* reaction Co(tmeda)Cl2* → Co(CH3N(CH3)CH2CHN(CH3)CH3)Cl2* + H* on Si-terminated CoSi2(111) precovered with 8.1 H per nm², 1.49 nm² cell, tmeda: tetramethylethylenediamine: optB88-vdW//rev-vdW-DF2 (remark: the same calculation in rev-vdW-DF2 missed its lab check on clean surfaces' barriers; the layer has a lower arrangement that the search missed; the barrier may be too low, as DFT didn't follow the whole path) transition-state level on the energy profile, with the gas-phase reactant as zero -0.71 eV
* reaction Co(acac)2* → Co(acac)* + acac* on Co/Si-terminated CoSi(100) precovered with 1.9 acac per nm², 1.56 nm² cell, acac: acetylacetonate: RPBE//rev-vdW-DF2 (remark: a lower path may have been missed; only an estimate, as no saddle converged) transition-state level on the energy profile, with the gas-phase reactant as zero 3.54 eV
* reaction Rh(acac)(cod)* → Rh(cod)* + acac* on Rh(111) precovered with 11.4 Al per nm², 1.57 nm² cell, acac: acetylacetonate, cod: 1,5-cyclooctadiene: RPBE//rev-vdW-DF2 (remark: the layer has a lower arrangement that the search missed; the search may have missed a lower arrangement of the layer; the top lies below the separated reactants or products) transition-state level on the energy profile, with the gas-phase reactant as zero -1.83 eV
* reaction Ru(cod)(CO)3* → Ru(CO)3* + cod* on Ru(0001) precovered with 7.5 CO per nm², 1.59 nm² cell, cod: 1,5-cyclooctadiene: r2SCAN+rVV10//rev-vdW-DF2 (remark: the same calculation in rev-vdW-DF2 missed its lab check on clean surfaces' barriers; only an estimate, as no saddle converged) transition-state level on the energy profile, with the gas-phase reactant as zero -1.77 eV, transition-state destabilisation relative to the clean surface, both energies referenced to the gas (positive = less stable) 0.80 eV